SnSe (010) [Cmcm]/YF3 (010) stack by r2SCAN+rVV10 with HSE06 band edges → valence offset (film less substrate) 6.30 eV, conduction offset (film less substrate) -3.52 eV
cubic ZnS (110)/CuAlSe2 (110) stack by HSE06 → valence offset (film less substrate) -1.13 eV
GaAs (100)/ZnSnP2 (100) stack, fit 2 by r2SCAN+rVV10 with dielectric-dependent hybrid r2SCAN band edges (remark: not checked against measurements) → valence offset (film less substrate) 0.25 eV, conduction offset (film less substrate) -0.19 eV; vs experiment: the interface of GaAs with ZnSnP2: valence band offset = 0.13 eV (in size, staggered gaps), conduction band offset = 0.03 eV (in size, staggered gaps)
CdSiAs2 (101)/CdGeAs2 (101) stack, fit 2 by r2SCAN+rVV10 (remark: not checked against measurements) → valence offset (film less substrate) -0.25 eV, conduction offset (film less substrate) 0.75 eV
AgGaS2 (103)/AgAlS2 (103) stack, fit 4 by HSE06 (remark: not checked against measurements) → valence offset (film less substrate) 0.27 eV, conduction offset (film less substrate) -0.64 eV
cubic GaN (110)/Cu3VS4 (110) stack by r2SCAN+rVV10 with HSE06 band edges → valence offset (film less substrate) -1.05 eV, conduction offset (film less substrate) -0.04 eV
CrN (100)/KMgH3 (110) stack by r2SCAN+rVV10 with HSE06 band edges → valence offset (film less substrate) 1.68 eV, conduction offset (film less substrate) -0.31 eV
ZnGeP2 (110)/CuCl (110) stack by r2SCAN+rVV10 with HSE06 band edges (remark: this method missed its lab check) → valence offset (film less substrate) 0.28 eV, conduction offset (film less substrate) -0.22 eV
AgAlTe2 (103)/RuAs2 (001) stack by r2SCAN+rVV10 with HSE06 band edges → valence offset (film less substrate) -0.21 eV, conduction offset (film less substrate) 0.75 eV
Ag2ZnSiS4 (010)/SrTe (100) stack by r2SCAN+rVV10 with HSE06 band edges → valence offset (film less substrate) -1.06 eV, conduction offset (film less substrate) -0.28 eV
Sr3As4 (110)/monoclinic Al2O3 (100) stack by r2SCAN+rVV10 with HSE06 band edges → valence offset (film less substrate) 4.12 eV, conduction offset (film less substrate) -1.39 eV
P-4m2 InGaP2(100) [zincblende (110)] on F-43m GaAs(110) by HSE06 (remark: not checked against measurements) → valence offset (film less substrate) -0.37 eV, conduction offset (film less substrate) 0.09 eV; vs experiment: the interface of Ga0.5In0.5P with GaAs: conduction band offset = 221 meV (Ga0.5In0.5P's edge is the higher, film, lattice-matched, from well depth fitted to low-temperature absorption spectrum, infrared intersubband absorption); the interface of GaAs with Ga0.5In0.5P: valence band offset = 0.3 eV (GaAs's edge is the higher)
Cs2HgO2 (101)/Bi2In4S9 (100) stack by r2SCAN+rVV10 with HSE06 band edges → valence offset (film less substrate) 1.48 eV, conduction offset (film less substrate) 2.58 eV
cubic CdS (110)/InAs (110) stack, fit 2 by r2SCAN+rVV10 (remark: this method missed its lab check) → valence offset (film less substrate) -1.22 eV, conduction offset (film less substrate) 0.26 eV
R-3m RbLaS2(10-14) on Cmc21 Cs2S3(110) by r2SCAN+rVV10 with HSE06 band edges → valence offset (film less substrate) -1.01 eV, conduction offset (film less substrate) 0.01 eV
CdSiAs2 (110)/AgInS2 (110) stack, fit 3 by r2SCAN+rVV10 with dielectric-dependent hybrid r2SCAN band edges (remark: this method missed its lab check) → valence offset (film less substrate) 0.72 eV, conduction offset (film less substrate) 0.50 eV